Simulation summary

We ran DFT-PBEsol on Pb2ZrTiO6 in I4mm and found that its average volume per atom is 13.3 Å³/atom.

When TaWGe4 in Cmmm is calculated with PET-OMAD-S (machine-learned potential), the average volume per atom is 15.4 Å³/atom.

When AuCuSn2 in P-3m1 ((0001) biaxial strain, ε = +1%) is calculated with RPBE, the average volume per atom is 22.6 Å³/atom.

We ran optB88-vdW on W3O5Se4 in Amm2 and found that its average volume per atom is 22.6 Å³/atom.